compound & space group & functional & result \\
\hline
ZnMn2(BO3)2 & P21212 & r2SCAN+U & density 4.37 g/cm³ \\
Cs$_{2}$GeBr$_{4}$ & I4/mmm & r2SCAN meta-GGA & density 3.98 g/cm³; energy above competing phases 8 meV/atom; cohesive energy 2.97 eV/atom \\